{"compound": "Ge dangling bond (backed by three Ge) with added H near the interface of GeO2 on Ge(001) (model 2)", "system": "z = 2.3 Å into Ge, with z = 0 at interface 1", "method": "r2SCAN meta-GGA", "remark": "one site in one model; a lower structure may be missing; not checked against measurements", "binding energy (positive if bound) relative to a free H atom (charge 0 before and after) [eV]": 3.15, "binding energy (positive if bound) relative to a free H atom (Fermi level at the VBM of Ge) [eV]": 2.94, "binding energy (positive if bound) relative to a free H atom (Fermi level at mid-gap of Ge) [eV]": 2.81, "binding energy (positive if bound) relative to a free H atom (Fermi level at the CBM of Ge) [eV]": 2.68}
{"compound": "near-interface dangling-bond defect on a Si atom bonded to three other Si atoms, in Hf0.5Zr0.5O2/SiO2 on (001) silicon", "system": "d = 0.6 Å into Si, interface 1: upper Si(001)/SiO2", "method": "HISS", "remark": "one site in one model; the same calculation in HSE06 failed its lab check", "transition level above valence band of Si (+1/0) [eV]": 0.06, "transition level above valence band of Si (0/-1) [eV]": 1.16}
{"compound": "process e⁻ + FeF2(CO) → FeF2⁻ + CO (DEA, gas phase)", "method": "ωB97M-V//ωB97X-D3(BJ)", "remark": "not checked against measurements", "thermochemical threshold energy at 0 K [eV]": -1.08}
{"compound": "Cu in place of Si at the Σ = 5 (310) symmetric tilt grain boundary (tilt axis [001]) in fluorite CoSi2", "system": "in the boundary plane on an Si site, 1 solute per 0.89 nm²", "method": "r2SCAN meta-GGA", "remark": "not checked against measurements", "segregation energy from a substitutional site in bulk CoSi2 (negative if bound) [eV]": -1.13}
{"compound": "underdense amorphous InGaZnO4 of density 5.24 g/cm³", "system": "Ga atom (neighbours O at 1.83, 1.83 and 1.87 Å; H at 1.62 Å; nearest metal Ga at 3.03 Å; 1.62 Å from the defect) at an O vacancy holding one H (charge -1; as H on metal; the missing O was bonded to 2 In and 1 Ga; nearest metals Ga at 1.8 Å, In at 2.2 Å, In at 2.5 Å, Ga at 3.2 Å and In at 3.5 Å)", "method": "r2SCAN meta-GGA", "remark": "not checked against measurements; a learned potential made the glass; metals trap two of the electrons, and in HSE06 such forms are almost never as stable as charge +1; includes a lasting rearrangement of the glass; without the cell's charged background, about 0.2 eV higher per unit of positive charge; with the core hole its sign may differ", "initial-state Ga 1s binding-energy shift (relative to its element's mean in the defect-free film) [eV]": 0.31, "initial-state Ga 1s binding-energy shift (relative to the same atom without the defect) [eV]": 0.50}
{"compound": "3-atom tantalum nucleus on the clean InP(110) surface", "system": "lowest energy found, reactions with the surface allowed", "method": "r2SCAN+rVV10", "remark": "this method missed its lab check; may include a change of the surface itself; an atom lies within the surface; it reacts with the surface, and a lower structure may well be missing", "binding energy per atom against isolated adatoms (positive if bound) [eV]": 1.46, "energy per atom relative to the bulk metal [eV]": 0.89, "binding energy per atom against free atoms (positive if bound) [eV]": 7.41}
{"compound": "TiAl3", "space_group": "I4/mmm, tetragonal", "system": "neutral Al vacancy defect, chemical-potential range limited by precipitation of the pure elements or by vacancies forming spontaneously, without other compounds as competing phases", "method": "PBEsol on r2SCAN geometries", "remark": "not checked against measurements", "formation energy (Ti-rich) [eV]": 2.02, "formation energy (Al-rich) [eV]": 2.55}
{"compound": "the gas-phase dissociative electron attachment e⁻ + AsH(NHMe)2 → As(NHMe)2 + H⁻", "method": "r2SCAN-D4//ωB97X-D3(BJ)", "remark": "not checked against measurements", "thermochemical threshold energy at 0 K [eV]": 2.14}
{"compound": "HfCl4/O-terminated TiN(111), O filling the next N layer, one in three O bearing H", "system": "molecularly adsorbed at 1.08 per nm²", "method": "vdW-DF2", "remark": "not checked against measurements; an idealized termination", "adsorption energy (negative if bound) [eV]": -0.91}
{"compound": "amorphous In-Ga-Zn oxide (In:Ga:Zn = 2:2:1)", "system": "Ga atom (bonded to 4 O; 3.46 Å from the defect) at interstitial H (charge +1; as a hydroxyl; nearest metals Zn at 2.4 Å, Zn at 2.4 Å, In at 2.7 Å, In at 3.4 Å and Ga at 3.5 Å)", "method": "HSE06 on r2SCAN geometries", "remark": "such values missed their lab check; a learned potential made the glass", "quadrupole coupling C_Q of ⁷¹Ga [MHz]": -22.5}
{"compound": "gaseous GeCl2(OH2)⁻", "system": "doublet, in loosely held pieces, anion of: aquadichlorogermanium", "method": "ωB97X-D3(BJ)", "Hirshfeld charge on the Ge atom [e]": -0.17, "Hirshfeld charge on each Cl atom [e]": -0.35, "Hirshfeld spin population on the Ge atom": 0.86, "Hirshfeld spin population on each Cl atom": 0.07}
{"compound": "MoO2(ads) on Mo3Si(110) with Si termination", "method": "detailed balance with unit sticking on r2SCAN+rVV10//rev-vdW-DF2", "remark": "the same calculation in rev-vdW-DF2 missed its lab check on binding energies", "log10 of the desorption rate constant in s⁻¹ (200 °C)": -43.8, "log10 of the desorption rate constant in s⁻¹ (300 °C)": -32.9, "log10 of the desorption rate constant in s⁻¹ (400 °C)": -25.3}
{"compound": "surface-fluorinated monoclinic HfO2(001) bearing 7.6 bridging fluorine atoms per square nanometer", "system": "surface Hf atom (bonded to 4 O and 2 F; 1.1 Å below the surface's top heavy atom; one of 4 alike)", "method": "PBEsol ΔSCF on r2SCAN+rVV10 geometries", "remark": "its lab check passed, but had no case like this; one of several forms of this termination; the surface is metastable, as it has a lower form; its calibration, in a metal, may not carry over; less sure for a transition metal in a compound", "core-level Hf 4f7/2 binding energy (from the vacuum level, calibrated to one measured line) [eV]": 22.34}
{"compound": "a (111) superlattice of perovskite SrTiO3 and LaAlO3", "system": "2 and 2 cation planes in turn, stress-free, space group P1, pseudocubic axes a ≤ b ≤ c", "method": "DFT (PBEsol)", "remark": "the same calculation in PBEsol on the r2SCAN+rVV10 structure missed its lab check; functionals give different space groups", "optical permittivity along a": 5.28, "optical permittivity along b": 5.29, "optical permittivity along c": 5.29}
{"compound": "4H-SiC", "system": "interstitial N next to interstitial O, 4H polytype, charge 0, spin 1/2, about Cs symmetry, nucleus: Si with 4 C at 1.84 to 1.89 Å, 2.67 Å from the atom with the most spin, mean of 2 alike", "method": "HSE06 hybrid DFT", "remark": "this charge is never the stable one", "net spin on the atom (in its Voronoi cell) [electrons]": 0.069, "net s spin on the atom (in its PAW sphere) [electrons]": 0.011, "net p spin on the atom (in its PAW sphere) [electrons]": 0.044, "net d spin on the atom (in its PAW sphere) [electrons]": 0.009}
{"compound": "B2 AuCd", "space_group": "Pm-3m", "method": "TASK", "remark": "not checked against measurements; the lattice has imaginary phonons at 295 K in one or more functionals", "product ρλ of resistivity and mean free path (constant mean free path) [×10⁻¹⁶ Ω m²]": 9.32}
{"compound": "perovskite cell of 8 SrHfO3 units with co-substitution of 1 Hf by Al and 1 O by F", "system": "lowest-energy config. found, stress = 0, SG P1, pseudocubic a ≤ b ≤ c", "method": "DFT (PBEsol)", "remark": "the same calculation in r2SCAN+rVV10 missed its lab check", "soft-mode frequency along a [cm-1]": 179, "soft-mode frequency along b [cm-1]": 201, "soft-mode frequency along c [cm-1]": 183, "soft-mode share of the ionic permittivity along a": 0.08, "soft-mode share of the ionic permittivity along b": 0.11, "soft-mode share of the ionic permittivity along c": 0.12}
{"compound": "free-standing 2H-MoSe2 monolayer with an adsorbed Pd atom", "method": "r2SCAN+rVV10", "most stable charge with Fermi level in mid gap [e]": 0.00}
{"compound": "dissociation of adsorbed CH2CO into adsorbed CH2C and an adsorbed O atom on Si-terminated IrSi(011) (axes b < a < c)", "method": "RPBE//rev-vdW-DF2", "activation barrier from the adsorbed reactant [eV]": 1.44, "energy of the transition state relative to the gas-phase reactant [eV]": 0.20}
{"compound": "Zn-Zr co-doped wurtzite AlN with 25% Zn and 25% Zr on the cation sites", "system": "fully relaxed Al24Zn12Zr12N48 supercell, one special quasi-random structure", "method": "r2SCAN+rVV10", "remark": "this method missed its lab check", "electromechanical coupling kt² [%]": 18.3}
{"compound": "Ge", "space_group": "Fd-3m, cubic", "system": "interstitial Li atom at a coherent twin interface on the (111) plane, charge state +1", "method": "r2SCAN (VASP)", "Bader charge of Li (on the lowest site in the fault) [e]": 0.9, "shortest Li-Ge distance (on the lowest site in the fault) [Å]": 2.678, "Bader charge of Li (far from the fault) [e]": 0.9, "shortest Li-Ge distance (far from the fault) [Å]": 2.541}
{"compound": "gaseous CH3Cl", "system": "10 Pa in 100 Pa of N2", "method": "unimolecular rate theory on CCSD(T)//PBE0-D3(BJ)", "remark": "the same calculation in ωB97M-V missed its lab check on main-group rates", "log10 of an upper bound on the total one-step unimolecular decomposition rate in s⁻¹ (100 °C)": -34.6, "log10 of an upper bound on the total one-step unimolecular decomposition rate in s⁻¹ (200 °C)": -24.7, "log10 of an upper bound on the total one-step unimolecular decomposition rate in s⁻¹ (300 °C)": -18.2, "log10 of an upper bound on the total one-step unimolecular decomposition rate in s⁻¹ (400 °C)": -13.7}
{"compound": "the gas-phase reaction Ru(C2H5)Cp(CO)2 + HOSiH2OSiH2OH → Ru(OSiH2OSiH2OH)Cp(CO)2 + C2H6", "system": "second reactant: a molecular model of a pair of neighbouring silanols; surface modeled: silica", "method": "transition-state theory with Eckart tunneling on PW6B95-D3(BJ)//ωB97X-D3(BJ)", "remark": "not checked against measurements; a proton relay through the neighboring OH wasn't searched, and can be far lower; a lower saddle may exist", "log10 of the rate constant in cm³ molecule⁻¹ s⁻¹ (100 °C, high-pressure limit)": -34.4, "log10 of the rate constant in cm³ molecule⁻¹ s⁻¹ (200 °C, high-pressure limit)": -30.7, "log10 of the rate constant in cm³ molecule⁻¹ s⁻¹ (300 °C, high-pressure limit)": -28.3, "log10 of the rate constant in cm³ molecule⁻¹ s⁻¹ (400 °C, high-pressure limit)": -26.6}
{"compound": "subsurface oxygen occupying an interstitial position in Ir(111)", "system": "weakest-bound of 3 O_ads per cell (5.2 nm⁻²) taken to its lowest-energy site with depth between 2.15 and 4.3 Å, the rest remaining O_ads", "method": "RPBE on rescaled rev-vdW-DF2 geometries", "remark": "the same calculation in rev-vdW-DF2 missed its lab check on pure metals", "energy relative to O on the surface [eV]": 3.83}
{"compound": "(2×2)-O/Ru(0001) (0.25 ML, hcp hollow)", "system": "C atom (bonded to H and 2 C; one of 3 alike) of intact adsorbed MgCp2, surface coverage 0.99 nm⁻²", "method": "PBEsol ΔSCF on r2SCAN+rVV10 geometries", "remark": "its lab check passed, but had no case like this; partly dissociated, with a bond stretched by over 18%", "core-level C 1s binding energy (from the Fermi level, calibrated to one measured line) [eV]": 283.76}
{"compound": "gas-phase reaction Si(NEtMe)(OMe)3 → Si(OMe)3 + NEtMe", "method": "a collision-limit estimate on PBE0-D3(BJ)", "remark": "not checked against measurements", "log10 of an upper bound on the high-pressure rate constant in s⁻¹ (200 °C)": -24.1, "log10 of an upper bound on the high-pressure rate constant in s⁻¹ (300 °C)": -16.3, "log10 of an upper bound on the high-pressure rate constant in s⁻¹ (400 °C)": -10.9}
{"compound": "CuAl2", "space_group": "I4/mcm, tetragonal", "system": "freestanding 0.8-nm-diameter nanowire oriented along the [100] direction, 21 atoms/cell, cell formula Al14Cu7", "method": "r2SCAN meta-GGA", "remark": "this method missed its lab check on elements' work functions", "work function [eV]": 4.21}
{"compound": "InMe3 adsorbed on hydroxylated α-Al2O3(0001), with 15.3 bridging OH per nm²", "system": "coverage 0.73 per nm², intact", "method": "r2SCAN+rVV10", "remark": "not checked against measurements", "adsorption energy (negative if bound) [eV]": -1.29}
{"compound": "PtPb4", "space_group": "P4/nbm, tetragonal", "system": "cell and coordinates from the r²SCAN meta-GGA", "method": "r2SCAN + spin-orbit coupling + Boltzmann transport with a constant mean free path", "remark": "not checked against measurements", "transverse orbital magnetoresistance Δρ/ρ (averaged over three axes, with field times mean free path at 100 T nm) [%]": 3.3, "transverse orbital magnetoresistance Δρ/ρ (averaged over three axes, with field times mean free path at 1000 T nm) [%]": 84, "longitudinal orbital magnetoresistance Δρ/ρ (averaged over three axes, with field times mean free path at 100 T nm) [%]": 1.5, "longitudinal orbital magnetoresistance Δρ/ρ (averaged over three axes, with field times mean free path at 1000 T nm) [%]": 28}
{"compound": "rs-MgO (16-f.u. supercell, 1 Mg replaced with Ca)", "system": "stress-free, space group Im-3m, pseudocubic axes a ≤ b ≤ c, single domain at 0 K and fixed strain", "method": "r2SCAN+rVV10 with PBEsol's Born charges and ε∞", "remark": "this method missed its lab check; r2SCAN+rVV10 misses the rise in permittivity seen in real (Be,Mg)O films", "mean static permittivity": 10.4, "static permittivity along a": 10.4, "static permittivity along b": 10.4, "static permittivity along c": 10.4}
{"compound": "isolated neutral Ti–Rb atom pair", "system": "most stable electronic state found, E = 0 for the dissociated atoms", "method": "scalar-relativistic r2SCAN", "remark": "not checked against measurements", "interaction energy (0.25 Å apart) [eV]": 8669.5, "interaction energy (0.3 Å apart) [eV]": 5693.9, "interaction energy (0.35 Å apart) [eV]": 3961.8, "interaction energy (0.4 Å apart) [eV]": 2718.9, "interaction energy (0.45 Å apart) [eV]": 1918.7, "interaction energy (0.5 Å apart) [eV]": 1400.6}
{"compound": "initially bare Cu(100), after adsorbing 7.9 O per nm²", "system": "reaction O(g) → O(surface), 1.01 nm² cell", "method": "RPBE//r2SCAN+rVV10", "remark": "r2SCAN+rVV10 missed its lab check", "mean reaction energy (from zero up to this coverage) [eV]": -4.20}